DFT results

Task: estimate the LDA result for K4Cl2IBr in P2/m (1 + 1 superlattice).
Answer: mean distance from Br to its 6 nearest neighbours 3.233 Å and mean distance from I to its 6 nearest neighbours 3.308 Å